Q: What does DFT-HSE06 give for ordered PdSi0.25Ge0.75 in Pmm2?
A: The calculated band gap is 0.00 eV.

Task: estimate the rSCAN result for zirconium germanate in Cmmm (biaxially strained by +1.6% in the (010) plane, cell otherwise fixed).
Answer: calculated band gap 1.73 eV

Q: What does DFT-HSE06 give for O7Si2SrTi in Cmcm (-0.75% axial strain in the [001] direction)?
A: The calculated band gap is 5.82 eV.

Task: estimate the PBEsol+DMFT result for Cu2NiO4Si in P2/m (-1.6% axial strain in the [001] direction).
Answer: calculated band gap 2.17 eV

Task: estimate the r²SCAN+rVV10 result for CoInIrSc in I-4m2.
Answer: calculated band gap 0.00 eV

Task: estimate the DFT-HSE06 result for cubic perovskite strontium titanate.
Answer: calculated band gap 3.31 eV
As measured, it has a band gap of 3.3 eV (cubic perovskite, indirect, approximate).

Task: estimate the DFT-HSE06 result for FrScSe2 in R-3m (with the lattice vectors of FrLuSe2).
Answer: calculated band gap 2.42 eV

Task: estimate the PBEsol0+SOC result for CsRbCd2P2 in P4mm (+1.6% biaxial strain in the (001) plane).
Answer: calculated band gap 1.64 eV

Task: estimate the DFT-PBEsol result for Co2PdPtSi2 in P4mm (+2.25% axial strain in the [110] direction).
Answer: calculated band gap 0.00 eV

Task: estimate the DFT (LDA) result for GaAl2N2P in P21.
Answer: calculated band gap 2.63 eV

Q: What does DFT-r2SCAN give for GeTiV in Pmmn?
A: The calculated band gap is 0.00 eV.

Task: estimate the DFT (LDA) result for ordered InSe0.75S0.25 in R3m.
Answer: calculated band gap 0.33 eV

Q: What does DFT-r2SCAN give for C3Ge2Si4Sn in Cm?
A: The calculated band gap is 0.00 eV.

Q: What does PBEsol+DMFT give for titanium nitride in R3m?
A: The calculated band gap is 0.00 eV.
In the lab, TiN (rock-salt (B1), Fm-3m) shows a band gap of 0 eV (a metal, no gap).

Task: estimate the DFT (LDA) result for Lu4Te3SeS3 in C2.
Answer: calculated band gap 1.29 eV

Q: What does WC give for CuLaNiSi in P63mc?
A: The calculated band gap is 0.00 eV.